DFT results

With PBE0-D3(BJ)/SMD//B3LYP-D4, we obtain for H3PO4-mediated Si–O bond hydrolysis in Si(OSiH3)2(OH)–OSiH3 (SiO2 cluster model) in water (associative pathway, 3 additional explicit waters, etchant concentration 1 mol/L) (remark: this method missed its lab check) a ΔG of the reactant complex vs. separated reactants (25 °C) of 25.7 kJ mol⁻¹, a G_rel of the 1st TS (forming Si–O bond, 25 °C, zero at separated reactants) of 58.2 kJ mol⁻¹, a free energy of the adduct intermediate relative to the isolated reactants at 25 °C of 56.6 kJ mol⁻¹, a relative Gibbs energy of TS2 at 25 °C (Si-O cleavage and 2 H transfers, separated reactants set to zero) of 67.0 kJ mol⁻¹ and a ΔG(separated reactants → product complex) at 25 °C of 18.9 kJ mol⁻¹.

With ωB97M-V//ωB97X-D3(BJ), we obtain for dissociative electron attachment to gas-phase TeCl(NCO) yielding Cl⁻ and Te(NCO) (remark: not checked against measurements) a reaction threshold energy from thermochemistry at 0 K of -1.06 eV.

Calculations on the surface reaction CHCHC(C)O* + O* ⟶ CCHC(C)O* + OH* on the Mo(321) slab with optB88-vdW//rev-vdW-DF2 (remark: the same calculation in rev-vdW-DF2 missed its lab check) yield an E_act vs. separately adsorbed reactants of 1.32 eV.

Calculations on Si_N in beta-trisilicon tetranitride (P6_3/m) (charge +2, spin 1/2, on the N site with 3 Si at a mean 1.73 Å, about C1 symmetry, nucleus: Si with 3 N at 1.69 to 1.72 Å and 1 Si at 2.21 Å, 2.21 Å from the atom with the most spin) with PBEsol on HSE06 geometries (remark: the isotropic part lacks core polarization) yield an A_iso(²⁹Si) of -16.6 MHz and a b(²⁹Si) (A∥ = a + 2b) of -3.46 MHz.